compound, space group, functional, CBM effective mass [m₀]
ordered Na0.5Li0.5NbS2, P-3m1, r²SCAN, 0.61